Calculated properties

KRbLi2ZrTe4 (P2) / DFT (r2SCAN) / mean distance from Rb to its 18 nearest neighbours 4.246 Å / mean distance from K to its 18 nearest neighbours 4.231 Å